Simulation summary

| Crystal | Symmetry | Method | Result |
|---|---|---|---|
| Cu₂AgZn₂Al₂ | C2/m, No. 12 | r2SCAN meta-GGA | shortest Zn–Zn distance 2.56 Å; closest Cu–Zn contact distance 2.57 Å; closest Cu–Al contact distance 2.60 Å; closest Ag–Al contact distance 2.74 Å |
| C₁₈H₁₈N₂S₂ | Cc, No. 9 | r2SCAN+rVV10 | me* 3.30 m_e |
| La4AuAsSe2 | P2/m | r2SCAN+rVV10 | closest La–As contact distance 3.04 Å; closest La–Se contact distance 3.06 Å; closest La–Au contact distance 3.07 Å |
| CsTl₅Br₆ | C2/m, No. 12 | HSE06 hybrid DFT | theoretical Eg (direct) 3.34 eV; theoretical band-gap energy (incl. SOC) 3.04 eV; theoretical spin-orbit-corrected direct band-gap energy 3.07 eV |